Calculated properties

compound & system & functional & Bader charge of the Hf atom [e] & total Bader charge of the ligands [e] & outward displacement of the Hf atom [Å] & length of the Hf atom's shortest bond to the surface [Å] & number of the Hf atom's remaining bonds to the surface \\
\hline
HfF4(100) & top Hf atom (originally bonded to 6 F) carrying 2 THF, 1.52 nm² cell & r2SCAN+rVV10 & 2.92 & 0.23 & 0.18 & 2.06 & 5 \\